First-principles data

DFT (r2SCAN) gives BaLa2Fe in R3m a cell volume per atom of 36.2 Å³ per atom. r2SCAN+SOC predicts that CaRhGeSi2 in I4mm has a cell volume per atom of 17.8 Å³ per atom. SCAN0 predicts that Ag2CuAsSe4 in I-4 has a cell volume per atom of 24.0 Å³ per atom. rVV10 predicts that SnMoTe4 in P-6m2 has a cell volume per atom of 29.6 Å³ per atom. PET-OMat-S (machine-learned potential) predicts that SrInP in P3m1 has a cell volume per atom of 29.0 Å³ per atom. AM05 predicts that CaRu2SiP in I4mm has a cell volume per atom of 16.0 Å³ per atom. PET-OMat-S (machine-learned potential) gives Ca4NSbTe in Cmcm a cell volume per atom of 26.4 Å³ per atom. mBEEF gives Ga2Al3As5 in Cm (at p = 1 GPa) a cell volume per atom of 22.6 Å³ per atom.